## ordered Ga0.75Al0.25P (P-43m, no. 215), silver interstitial (Ag_i), ordered structure, atoms exchanged with the bulk elements
rev-vdW-DF2 with HSE06 band edges results
remark: a lower state may be missing; not checked against measurements
E_form (EF at midgap): 2.50 eV
favoured charge state with the Fermi energy at the middle of the band gap: 1 e

## Bi3SbTe6 (R-3m, no. 166), oxygen replacing tellurium (OTe), ordered alloy, Wyckoff position 6c with 3 Bi neighbors at an average distance of 3.07 Å, chemical potentials of the pure elements
rev-vdW-DF2 with HSE06 band edges results
remark: a lower state may be missing; not checked against measurements
E_form (EF at midgap): -0.73 eV
favoured charge state with the Fermi energy at the middle of the band gap: 0.00 e